First-principles data

CuCrF6 in R-3, 300 K by r²SCAN+U -> lattice thermal conductivity along the a axis within a single 100 nm grain 8.4 W/(m K), b-axis lattice thermal conductivity of a single 100 nm grain 8.4 W/(m K), lattice thermal conductivity κL of an individual 100 nm crystallite along the c axis 12 W/(m K)
RbGaCr2O8 in C2/m, at 300 K by DFT-r2SCAN -> lattice thermal conductivity along the a axis within a single 100 nm grain 1.2 W/(m K), b-axis lattice thermal conductivity of a single 100 nm grain 2.1 W/(m K), lattice thermal conductivity κL of an individual 100 nm crystallite along the c axis 0.62 W/(m K)